Computed values

- Ca2TiSnO6 [Amm2]: LAK (remark: doubtful) reciprocal of the direction-averaged inverse hole effective mass 1.633 m₀